DFT results

formula & case & theory & remark & energy of segregation from the slab's innermost layers (negative when energetically favourable) [eV per La] \\
\hline
free-standing Hf0.5Zr0.5O2 slab (parent phase: tetragonal P42/nmc, orientation: (101), cation layers: 6) & indexed on a 3.6 × 3.6 × 5.2 Å cell, Hf and Zr in alternate planes, 1×2 cell, bare, doped with 2 La for Hf and 1 O vacancy per 90 Å² cell, dopants in the second cation layer at the face with the lower vacuum level before doping & r2SCAN on r2SCAN+rVV10 geometries & the same calculation in r2SCAN+rVV10 missed its lab check; the doped film is only metastable with the dopants in the middle & -0.559 \\